[HSE12s] WSi2C3 (P3m1, No. 156), neutral H interstitial, 24 atoms per supercell: N(E) within ~0.4 eV of EF = 0.198 states/eV per atom
[HSE06] Sn7Ge4Si (P3m1), neutral Si-on-Ge antisite (site 1 of 4), 36-atom cell, from the pure elements (remark: doubtful: it includes the strain energy of another functional's geometry): formation energy = 0.29 eV
[r2SCAN] V7Fe6(10-11) surface (R-3m, No. 166), slab thickness = 8.0 Å (remark: doubtful): work function = 3.96 eV
[r2SCAN] Ti2Nb4N3 (Cm, No. 8), W incorporated on the Nb sublattice (site 3 of 3), 1/12 substitution: N(E) within ~0.4 eV of EF = 0.371 states/eV per atom